{"formula": "BCRu2Y4Zn2", "sg": "Pmma", "case": "periodic 2/2 multilayer", "xc": "DFT-PBEsol", "atomic volume [Å3/atom]": 19.0}
{"formula": "GaIrSi", "sg": "P2/m", "case": "periodic 1/1 multilayer", "xc": "PET-OMAD-S (machine-learned potential)", "GH [GPa]": 78.88, "Young's modulus (Voigt–Reuss–Hill average) [GPa]": 204.9, "Poisson's ratio (Hill)": 0.298, "polycrystalline P-wave velocity [km s⁻¹]": 5.003, "transverse elastic wave velocity in the polycrystal [km s⁻¹]": 2.681, "θD from the mean sound velocity [K]": 364.5}
{"formula": "In2SbAs", "sg": "P4/mmm", "case": "3 + 3 superlattice", "xc": "DFT (r2SCAN)", "bulk modulus B [GPa]": 61}
{"formula": "LaScSiZr", "sg": "Amm2", "case": "periodic 1/1 multilayer", "xc": "PET-MAD-S 1.6 (machine-learned potential)", "formation enthalpy [eV per atom]": -0.47}
{"formula": "AsBaLi", "sg": "Cmcm", "xc": "DFT (LDA)", "remark": "doubtful: it includes the strain energy of another functional's geometry", "formation enthalpy [eV per atom]": -0.86}
{"formula": "AgAl2Au", "sg": "Pm", "case": "periodic 1/1 multilayer", "xc": "DFT (LDA)", "calculated VBM–CBM gap [eV]": 0.00}
{"formula": "GeZr2", "sg": "I4/mcm", "xc": "hybrid DFT (HSE06)", "DOS near EF (about ±0.4 eV) [states/eV per atom]": 0.391}
{"formula": "NiO4Pt", "sg": "P-3m1", "case": "periodic 3/3 multilayer", "xc": "DFT (r2SCAN)", "remark": "doubtful: it includes the strain energy of another functional's geometry", "formation enthalpy [eV per atom]": -0.62}
{"formula": "As4HgMg4Zn", "sg": "P3m1", "case": "periodic 2/2 multilayer", "xc": "HSEsol", "median ħω of optical transitions [eV]": 3.791}
{"formula": "Hf3Nb3Si2", "sg": "R32", "case": "periodic 1/1 multilayer", "xc": "MACE-MPA-0 (machine-learned potential)", "θD from the mean sound velocity [K]": 349.8}
{"formula": "RuTa4W", "sg": "P4/mmm", "xc": "AM05", "remark": "doubtful: it includes the strain energy of another functional's geometry", "formation enthalpy [eV per atom]": -0.22}
{"formula": "Co4NbTi", "sg": "Pmma", "case": "periodic 2/2 multilayer", "xc": "DFT-PBEsol", "formation enthalpy [eV per atom]": -0.24}